DFT results

NiAs-type TiAs (#194), +1.6% isotropic strain within the (0001) plane
functional: PET-MAD-S 1.6 (machine-learned potential)
E_strained − E_unstrained: 5.877 meV per atom
average in-plane normal stress (+ tensile, − compressive): 3.209 GPa

HfNbN2 (#12), C2/m ordered phase
functional: GGA-PBEsol
near-Fermi-level density of states (DOS, window half-width ≈ 0.4 eV): 0.361 states/eV per atom
relative energy E_rel (reference: Cm ordering): -5.556 meV per atom

InGa2AlO6 (#146)
functional: GGA-PBEsol
remark: without LO-TO splitting
highest optical phonon frequency at Γ: 662 1/cm

Zr2N2O (I4/mmm), at 1.5 GPa
functional: LDA
remark: without LO-TO splitting
highest optical phonon frequency at Γ: 791 1/cm